DFT results

## Y2ScAlO6 (P-6m2), (11-20) surface, 5.3 Å film
WC results
ionization potential (IP): 4.7 eV

## SnZnBr6, freestanding sheet
PBEsol results
ionization potential (IP): 7.1 eV

## HfGe2Si3N8 (#5), neutral Ge monovacancy, 28-atom host supercell, chemical potentials taken from the elemental phases
PBEsol results
defect formation energy: 5.2 eV

## orthorhombic PtSi (Pnma), (100) surface, 11.1 Å film
PBEsol results
electron work function: 5.1 eV
lab value: PtSi (Pnma): work function = 4.97 eV

## Cd2MgC3N6 (#12)
PBEsol results
average volume per atom: 12 Å³ per atom

## Ga5PAs4 (#160)
PBE results
average volume per atom: 23 Å³ per atom

## Hf2GeSiO8 (I-4m2), neutral O vacancy (next to 1 Ge), 36-atom cell
LDA results
calculated widest band gap in the vicinity of the Fermi level: 3.547 eV
calculated energy gap between occupied and unoccupied states: 3.547 eV

## BiMg3(111) surface (#221), 13.2 Å thin film
PBEsol results
average nearest-neighbour interatomic distance: 3.183 Å
vertical distance between the film's topmost and bottommost nuclei: 10.46 Å
min. internuclear distance: 3.124 Å

## Zn3Mg2Te5 (#160)
r2SCAN results
calculated widest band gap in the vicinity of the Fermi level: 1.986 eV
calculated energy gap between occupied and unoccupied states: 1.986 eV

## Pt3Mn, slab model of the (111) surface, ≈9 Å thick, Mn → Nb substitution at the outermost Mn sites
PBE results
net spin moment: 0.6 μB per atom

## In5As4Sb (#160)
SevenNet-0 (machine-learned potential) results
C44: 14.10 GPa
Poisson's ratio (Hill): 0.338
empirical-model Hv: 2.134 GPa

## TiHfO4(100) surface (#113), 7.1 Å thin film
PBEsol results
average nearest-neighbour interatomic distance: 1.904 Å
vertical distance between the film's topmost and bottommost nuclei: 6.698 Å
min. internuclear distance: 1.807 Å

## LiAlS2 (P3m1)
HSE06@PBE results
calculated band-gap energy: 2.6 eV

## Pd, slab model of the (111) surface, film thickness ~9 Å
PBEsol results
lattice parameter a: 2.738 Å
average nearest-neighbour interatomic distance: 2.738 Å
thickness d from the bottommost to the topmost atom: 6.742 Å

## AlGaAs2 (#1)
LDA results
calculated widest band gap in the vicinity of the Fermi level: 0.968 eV
calculated energy gap between occupied and unoccupied states: 0.968 eV

## Cu3Au-type PtCu3(111) surface, 10.6 Å thin film
SCAN results
remark: doubtful: the k-mesh, or the interpolation on it, may be too coarse
electron work function: 5.1 eV